Simulation summary

We ran RPBE//rev-vdW-DF2 on the reaction of adsorbed HCl with adsorbed O to give adsorbed OH and adsorbed Cl on Ru(0001) pre-covered with 9.8 O atoms per nm² (surface cell area 1.02 nm²) (remark: the clean surface's value is doubtful) and found that its energy of the transition state less that on the clean surface, both relative to the gas is 0.99 eV.